crystal  space group  theory  result
monoclinic SrMg₃Ge₂  C2/m, no. 12  r²SCAN  Ge 4s electron count per atom (filled states) 1.7; centre of gravity of the occupied Ge 4s states with respect to the Fermi energy -8.19 eV; Ge 4p electron count per atom (filled states) 4.3; centre of gravity of the occupied Ge 4p states with respect to the Fermi energy -1.99 eV
Ca3SbP  C2/m  r²SCAN+rVV10  Sb 5s electron count per atom (filled states) 1.8; VBM-referenced center of mass of the occupied Sb 5s partial DOS -8.61 eV; Sb 5p electron count per atom (filled states) 4.9; VBM-referenced center of mass of the occupied Sb 5p partial DOS -1.71 eV; P 3p electron count per atom (filled states) 4.9; VBM-referenced center of mass of the occupied P 3p partial DOS -1.81 eV
monoclinic Au₂SnTe  P2₁/m, no. 11  r²SCAN+rVV10  Te 5s electron count per atom (filled states) 1.9; centre of gravity of the occupied Te 5s states with respect to the Fermi energy -11.87 eV; Te 5p electron count per atom (filled states) 4.3; centre of gravity of the occupied Te 5p states with respect to the Fermi energy -3.71 eV
monoclinic Cu₄NiGe₂S₇  C2, no. 5  r²SCAN  Cu 3d electron count per atom (filled states) 9.7; centre of gravity of the occupied Cu 3d states with respect to the Fermi energy -2.33 eV; Ni 3d electron count per atom (filled states) 8.6; centre of gravity of the occupied Ni 3d states with respect to the Fermi energy -2.82 eV; Ge 4s electron count per atom (filled states) 1.3; centre of gravity of the occupied Ge 4s states with respect to the Fermi energy -10.92 eV
orthorhombic Y₂RhPd  Pmc2₁, no. 26  r²SCAN  Y 4d electron count per atom (filled states) 1.9; centre of gravity of the occupied Y 4d states with respect to the Fermi energy -2.30 eV; Rh 4d electron count per atom (filled states) 8.5; centre of gravity of the occupied Rh 4d states with respect to the Fermi energy -2.18 eV; Pd 4d electron count per atom (filled states) 9.3; centre of gravity of the occupied Pd 4d states with respect to the Fermi energy -3.49 eV
Rh5Al2As  Pbam  r²SCAN  As 4p electron count per atom (filled states) 3.3; centre of gravity of the occupied As 4p states with respect to the Fermi energy -5.55 eV
monoclinic HfAu₆In  C2/m, no. 12  r²SCAN  Hf 5d electron count per atom (filled states) 3.1; centre of gravity of the occupied Hf 5d states with respect to the Fermi energy -3.52 eV; Au 5d electron count per atom (filled states) 9.6; centre of gravity of the occupied Au 5d states with respect to the Fermi energy -5.06 eV; In 5s electron count per atom (filled states) 1.4; centre of gravity of the occupied In 5s states with respect to the Fermi energy -6.20 eV
Tl2(HF2)2F  P-1  r²SCAN  F 2p electron count per atom (filled states) 5.6; VBM-referenced center of mass of the occupied F 2p partial DOS -2.81 eV
monoclinic Ra₅HO₄  C2/m, no. 12  r²SCAN  O 2p electron count per atom (filled states) 5.3; centre of gravity of the occupied O 2p states with respect to the Fermi energy -4.00 eV; H 1s electron count per atom (filled states) 1.6; centre of gravity of the occupied H 1s states with respect to the Fermi energy -4.79 eV
hexagonal V₂Se₃S  P-6m2, no. 187  r²SCAN+rVV10  V 3d electron count per atom (filled states) 3.8; centre of gravity of the occupied V 3d states with respect to the Fermi energy -2.22 eV; Se 4p electron count per atom (filled states) 4.4; centre of gravity of the occupied Se 4p states with respect to the Fermi energy -2.92 eV; S 3p electron count per atom (filled states) 4.4; centre of gravity of the occupied S 3p states with respect to the Fermi energy -3.33 eV
Zr6VGa2  P-62m  r²SCAN  Ga 4p electron count per atom (filled states) 2.6; centre of gravity of the occupied Ga 4p states with respect to the Fermi energy -1.88 eV
rhombohedral LaSc₂MgPd₄  R-3m, no. 166  r²SCAN  Pd 4d electron count per atom (filled states) 9.4; centre of gravity of the occupied Pd 4d states with respect to the Fermi energy -3.51 eV
trigonal AgCoIrF₆  P-31c, no. 163  r²SCAN+U  Ag 4d electron count per atom (filled states) 9.9; VBM-referenced center of mass of the occupied Ag 4d partial DOS -1.38 eV; Co 3d electron count per atom (filled states) 7.1; VBM-referenced center of mass of the occupied Co 3d partial DOS -3.42 eV; Ir 5d electron count per atom (filled states) 7.0; VBM-referenced center of mass of the occupied Ir 5d partial DOS -1.81 eV
La4PtTe3  Cmmm  r²SCAN+rVV10  Te 5s electron count per atom (filled states) 1.6; centre of gravity of the occupied Te 5s states with respect to the Fermi energy -11.87 eV; Te 5p electron count per atom (filled states) 4.4; centre of gravity of the occupied Te 5p states with respect to the Fermi energy -3.60 eV
trigonal La₃OS₂  P-3m1, no. 164  r²SCAN  S 3p electron count per atom (filled states) 4.4; centre of gravity of the occupied S 3p states with respect to the Fermi energy -4.62 eV
orthorhombic Mg₁₄MnCrO₁₆  Pmmm, no. 47  r²SCAN+U  Mn 3d electron count per atom (filled states) 5.2; VBM-referenced center of mass of the occupied Mn 3d partial DOS -4.61 eV; Cr 3d electron count per atom (filled states) 4.5; VBM-referenced center of mass of the occupied Cr 3d partial DOS -2.95 eV; O 2p electron count per atom (filled states) 5.5; VBM-referenced center of mass of the occupied O 2p partial DOS -6.00 eV
orthorhombic Hf₃NiRu₂GaAl₂  Amm2, no. 38  r²SCAN  Hf 5d electron count per atom (filled states) 3.0; centre of gravity of the occupied Hf 5d states with respect to the Fermi energy -2.53 eV; Ni 3d electron count per atom (filled states) 8.9; centre of gravity of the occupied Ni 3d states with respect to the Fermi energy -2.22 eV; Ru 4d electron count per atom (filled states) 7.4; centre of gravity of the occupied Ru 4d states with respect to the Fermi energy -2.51 eV
Tl3BO3  P63/m  r²SCAN  O 2p electron count per atom (filled states) 4.9; VBM-referenced center of mass of the occupied O 2p partial DOS -3.57 eV
tetragonal La₅AgAu₄  P4/mmm, no. 123  r²SCAN  Au 5d electron count per atom (filled states) 9.6; centre of gravity of the occupied Au 5d states with respect to the Fermi energy -4.84 eV
C16H7CuN9  P-1  r²SCAN+rVV10  H 1s electron count per atom (filled states) 0.6; VBM-referenced center of mass of the occupied H 1s partial DOS -6.95 eV
rhombohedral Mn₂Am₃Sb₃O₁₄  R-3m, no. 166  r²SCAN+U  Mn 3d electron count per atom (filled states) 5.1; VBM-referenced center of mass of the occupied Mn 3d partial DOS -3.48 eV; Am 6d electron count per atom (filled states) 1.1; VBM-referenced center of mass of the occupied Am 6d partial DOS -4.92 eV; Am 5f electron count per atom (filled states) 6.2; VBM-referenced center of mass of the occupied Am 5f partial DOS -0.89 eV
monoclinic Y₅Pt₂  C2/c, no. 15  r²SCAN  Y 4d electron count per atom (filled states) 2.0; centre of gravity of the occupied Y 4d states with respect to the Fermi energy -1.73 eV; Pt 5d electron count per atom (filled states) 8.9; centre of gravity of the occupied Pt 5d states with respect to the Fermi energy -3.77 eV
orthorhombic Sb₂Te  Cmcm, no. 63  r²SCAN+rVV10  Te 5p electron count per atom (filled states) 4.1; centre of gravity of the occupied Te 5p states with respect to the Fermi energy -3.24 eV
orthorhombic EuYNi₂Ge₄  Amm2, no. 38  r²SCAN  Eu 5d electron count per atom (filled states) 2.0; centre of gravity of the occupied Eu 5d states with respect to the Fermi energy -3.49 eV; Eu 4f electron count per atom (filled states) 6.7; centre of gravity of the occupied Eu 4f states with respect to the Fermi energy -0.42 eV; Y 4d electron count per atom (filled states) 2.1; centre of gravity of the occupied Y 4d states with respect to the Fermi energy -2.74 eV